DFT results

DFT (PBEsol) predicts that the band of the Mg-O stretch of OH2 bonded to Mg (one mode per cell) at the reacting site before the step Mg-O-H* + Hf(NMe2)4 → Mg-O-Hf(NMe2)3* + HNMe2 (earlier: MgCp2 binds at O-H and loses Cp as CpH, then H2O replaces the grafted group's Cp with OH, releasing CpH) on α-cristobalite SiO2(101) with 4.9 single silanols per nm² (1.6 nm² cell) (remark: other bonds also changed, which the equation doesn't show) has an average length of the stretching bonds of 1.995 Å.

DFT (PBEsol) predicts that the band of the C-H stretch of CH2 bonded to C and three Ru (the lower in wavenumber of 2 such; one mode per cell) at the reacting site after the step ZnEt* → Zn* + Et* (earlier: ZnEt2 dissociates at its bond to Et) on pristine Ru(0001) (in-plane cell area of 1.0 nm²) (remark: the product may have lower forms) has an average length of the stretching bonds of 1.183 Å.

DFT (PBEsol) gives the band of the C-H stretch of CH2 bonded to two C (the higher in wavenumber of 2 such; one mode per cell) at the reacting site after the step Ru(chd)(CO)3 → Ru(chd)(CO)2* + CO (chd = 1,3-cyclohexadiene) on β-phase Si$_3$N$_4$ (0001) surface with areal densities of 6.0 NH$_2$/nm² and 6.0 NH/nm² (in-plane cell area of 1.5 nm²) (remark: the product may have lower forms) an average length of the stretching bonds of 1.106 Å.

DFT (PBEsol) gives the band of the Si-B stretch of BH2 bonded to Si and Sn (one mode per cell) at the reacting site after the step BH3(g) → BH2* + H* (at the two atoms of one dimer (bare Si and bare Sn)) on clean, 2×1-reconstructed (001) face of silicon (in-plane cell area of 2.4 nm²) (remark: the product may have lower forms) an average length of the stretching bonds of 2.056 Å.

r2SCAN+rVV10 gives the band of the Hf-O stretch of OH bonded to Hf (mixed with the symmetric Al-O stretch of OH bonded to two Al and Hf; one mode per cell) at the reacting site after the step O-HfCl3* + H2O → O-HfCl2(OH)* + HCl (earlier: HfCl4 binds at O-H and loses Cl as HCl) on surface-hydroxylated α-Al$_2$O$_3$(0001) with bridge-bonded OH at an areal density of 15.3 nm⁻² (in-plane cell area of 1.4 nm²) (remark: the product may have lower forms) an average length of the stretching bonds of 1.972 Å and a Cartesian IFC between the bonded atoms in the bond direction of 17.9 eV/Å².

rev-vdW-DF2 predicts that the band of the Ge-H stretch of GeH bonded to three Ge (one mode per cell) beside the reacting site before the step SiH4(g) → SiH3* + H* (at two bonded surface atoms (bare Ge and bare Ge)) on otherwise H-saturated Ge(110) surface (in-plane cell area of 1.4 nm²) has an average length of the stretching bonds of 1.566 Å.

rev-vdW-DF2 predicts that the band of the Al-F stretch of F bonded to Al and Mo (mixed with the Mo-F stretch of F bonded to Mo; the higher in wavenumber of 2 such; one mode per cell) at the reacting site after the step MoF6 → MoF5* + F* on bare Al(111) (1.1 nm² cell) (remark: the product may have lower forms) has an average length of the stretching bonds of 1.774 Å.

DFT (PBEsol) predicts that the band of the O-H stretch of hydrogen-bonded OH bonded to two Zn (one mode per cell) at the reacting site after the step O-HfCl3* + H2O → O-HfCl2(OH)* + HCl (earlier: HfCl4 binds at O-H and loses Cl as HCl) on amorphous InGaZnO$_4$ surface carrying 6.9 × 10¹⁴ OH/cm² (in-plane cell area of 1.2 nm²) (remark: one small patch, and a learned potential made the glass; other bonds also changed, which the equation doesn't show; the product may have lower forms) has an average length of the stretching bonds of 0.996 Å.

r2SCAN+rVV10 predicts that the band of the antisymmetric N-H stretch of hydrogen-bonded NH2 bonded to Al (one mode per cell) at the reacting site before the step N-H* + N-Hf(NH2)3* → (N)2Hf(NH2)2* + NH3 (earlier: HfCl4 binds at N-H and loses Cl as HCl, then NH3 replaces the grafted group's Cl with NH2, releasing HCl (three times)) on AlN(10$\bar{1}$0) surface with each top-layer Al capped by one NH$_2$ and each top-layer N by one H (in-plane cell area of 0.9 nm²) has an average length of the stretching bonds of 1.015 Å and a Cartesian IFC between the bonded atoms in the bond direction of 40.6 eV/Å².

rev-vdW-DF2 gives the band of the symmetric N-C stretch of CH3 bonded to N (one mode per cell) at the reacting site before the step NMe2* + H* → HNMe2 (earlier: HNMe2 dissociates at a bond to H) on pristine Mo(110) (in-plane cell area of 1.1 nm²) an average length of the stretching bonds of 1.473 Å.

rev-vdW-DF2 gives the band of the Mo-O stretch of O bonded to Mo (the lower in wavenumber of 2 such; one mode per cell) at the reacting site after the step O-H* + MoOCl4 → O-MoOCl3* + HCl on ($\bar{1}$11) facet of monoclinic HfO$_2$ hydroxylated to 2.3 terminal and 2.3 bridging OH sites per nm² (in-plane cell area of 1.3 nm²) (remark: other bonds also changed, which the equation doesn't show; the product may have lower forms) an average length of the stretching bonds of 1.724 Å.

DFT (PBEsol) predicts that the band of the antisymmetric C-H stretch of CH3 bonded to In (4 modes per cell) at the reacting site after the step InMe3 → InMe2* + Me* on pristine Rh(111) (in-plane cell area of 1.0 nm²) (remark: the product may have lower forms) has an average length of the stretching bonds of 1.101 Å.